Computed values

DFT (PBEsol) predicts that the (110) surface of chalcopyrite AgInS2 in I-42d (8.2 Å film) has a mean distance to the nearest neighbour of 2.431 Å, a distance between the film's outermost nuclei of 7.043 Å and a shortest distance between two atoms of 2.368 Å.
DFT (PBE) predicts that the (1 0 1) facet of NiCoSi4 in P4/mmm (12.4 Å thick film) has a mean distance to the nearest neighbour of 2.305 Å, a distance between the film's outermost nuclei of 10.72 Å and a shortest distance between two atoms of 2.273 Å.
DFT (PBEsol) gives the (110) surface of ScAlN2 in P4/mmm (4.3 Å film) a mean distance to the nearest neighbour of 2.040 Å, a distance between the film's outermost nuclei of 2.263 Å and a shortest distance between two atoms of 1.932 Å.
PBE+D3(BJ) gives a sheet of ZrSSe in P3m1 (4 layers) a mean distance to the nearest neighbour of 2.600 Å, a height between the outermost atoms of 20.75 Å and a mean spacing of the layers of 5.898 Å.
DFT (PBE) predicts that the (1 1 0) facet of ordered LiMg0.5Cd0.5 in Fm-3m (7.1 Å thick film) has a mean distance to the nearest neighbour of 2.844 Å, a distance between the film's outermost nuclei of 5.036 Å and a shortest distance between two atoms of 2.792 Å.
rVV10 predicts that a 2D form of PbSiCTe in R3m (number of layers: 1) has a mean distance to the nearest neighbour of 2.166 Å, a height between the outermost atoms of 4.249 Å and a lattice constant a of 3.899 Å.
DFT (PBEsol) gives the (10-10) facet of wurtzite ZnTe in P6_3mc (3.7 Å thick film) a mean distance to the nearest neighbour of 2.558 Å, a distance between the film's outermost nuclei of 1.875 Å and a shortest distance between two atoms of 2.558 Å.
DFT (r2SCAN) gives the (1 0 0) facet of NbTiO4 in Cmmm (6.6 Å thick film) a mean distance to the nearest neighbour of 1.899 Å, a distance between the film's outermost nuclei of 6.240 Å and a shortest distance between two atoms of 1.815 Å.
DFT (PBE) predicts that the (10-10) facet of GaSe in P6_3/mmc (13.1 Å thick film) has a mean distance to the nearest neighbour of 2.709 Å, a distance between the film's outermost nuclei of 12.04 Å and a shortest distance between two atoms of 2.649 Å.
DFT (PBEsol) gives the (1 0 0) facet of Fe2LaAsN in Cmcm (3.8 Å thick film) (remark: doubtful) a mean distance to the nearest neighbour of 2.004 Å, a distance between the film's outermost nuclei of 2.456 Å and a shortest distance between two atoms of 1.709 Å.
DFT (PBEsol) gives the (0 0 1) facet of Ag (8.2 Å thick film) a mean distance to the nearest neighbour of 2.843 Å, a distance between the film's outermost nuclei of 6.025 Å and a shortest distance between two atoms of 2.843 Å.
DFT (PBE) predicts that the (11-20) facet of AuLaO2 in R-3m (5.8 Å thick film) has a mean distance to the nearest neighbour of 2.088 Å and a distance between the film's outermost nuclei of 3.684 Å.
DFT (PBEsol) predicts that the (100) surface of Re2RuPtSi2 in Pmn21 (5.9 Å film) has a mean distance to the nearest neighbour of 2.407 Å, a distance between the film's outermost nuclei of 4.538 Å and a shortest distance between two atoms of 2.279 Å.
DFT (PBE) gives the (100) surface of Pb2SSe in Pmmn (8.6 Å film) a mean distance to the nearest neighbour of 2.775 Å, a distance between the film's outermost nuclei of 6.498 Å and a shortest distance between two atoms of 2.736 Å.
DFT (PBE) gives the (11-20) facet of Cd2BaCTe in P3m1 (4.4 Å thick film) a mean distance to the nearest neighbour of 2.512 Å, a distance between the film's outermost nuclei of 2.650 Å and a shortest distance between two atoms of 2.211 Å.
DFT (PBEsol) gives a (010)-oriented film of Cu5Ni (approx. thickness 11 Å, Fe instead of the outermost Cu) a mean distance to the nearest neighbour of 2.473 Å, a height between the outermost atoms of 8.853 Å and a distance from a replaced site to the nearest atom of the rest of the film of 2.444 Å.
DFT-LDA predicts that the (0 1 0) facet of Si2GeN4 in P2_1/m (4.4 Å thick film) has a mean distance to the nearest neighbour of 1.687 Å, a distance between the film's outermost nuclei of 3.622 Å and a shortest distance between two atoms of 1.604 Å.
DFT (PBE) predicts that the (1 1 0) facet of TaTe4 in P4/mcc (14.1 Å thick film) has a mean distance to the nearest neighbour of 2.853 Å, a distance between the film's outermost nuclei of 13.43 Å and a shortest distance between two atoms of 2.768 Å.
DFT (PBE) gives the (1 1 0) facet of MoNb in Pm-3m (11.4 Å thick film) a mean distance to the nearest neighbour of 2.745 Å, a distance between the film's outermost nuclei of 9.005 Å and a shortest distance between two atoms of 2.731 Å.
DFT (PBE) gives the (010) surface of H-LaBO3 in P21/m (5.1 Å film) a mean distance to the nearest neighbour of 1.564 Å, a distance between the film's outermost nuclei of 4.621 Å and a shortest distance between two atoms of 1.344 Å.
DFT (PBEsol) predicts that the (11-20) surface of HfZr in P-6m2 (6.3 Å film) has a mean distance to the nearest neighbour of 2.975 Å, a distance between the film's outermost nuclei of 4.463 Å and a shortest distance between two atoms of 2.972 Å.
DFT-LDA predicts that the (110) surface of HfZrC2 in P4/mmm (4.6 Å film) has a mean distance to the nearest neighbour of 2.183 Å, a distance between the film's outermost nuclei of 2.223 Å and a shortest distance between two atoms of 2.159 Å.
DFT (PBEsol) predicts that the (10-10) surface of wurtzite AlP in P63mc (16.7 Å film) has a mean distance to the nearest neighbour of 2.340 Å, a distance between the film's outermost nuclei of 14.90 Å and a shortest distance between two atoms of 2.254 Å.
DFT (r2SCAN) gives the (0 1 0) facet of GaAl2As3 in Imm2 (6.1 Å thick film) a mean distance to the nearest neighbour of 2.439 Å, a distance between the film's outermost nuclei of 4.469 Å and a shortest distance between two atoms of 2.422 Å.